Task: estimate the RPBE ΔSCF on r2SCAN+rVV10 geometries result for a Br atom (bonded to Hf) of intact adsorbed HfBr4 on Ru(0001) with a quarter monolayer of atomic oxygen adsorbed at hcp hollows in a (2×2) arrangement (coverage 0.99 per nm²) (remark: not checked against measurements; partly dissociated, with a bond stretched by over 18%; a bond of the surface opens).
Answer: Br 3d5/2 binding energy plus the adsorbate-free surface's work function minus the 3d5/2 binding energy of Br bonded to Hf in gaseous HfBr4 -2.21 eV

Q: What does B2GP-PLYP-D3(BJ)//ωB97X-D3(BJ) give for the gas-phase dissociative electron attachment e⁻ + InH(OH)2 → In(OH)2⁻ + H (remark: not checked against measurements)?
A: The thermodynamic threshold energy at 0 K is 0.38 eV.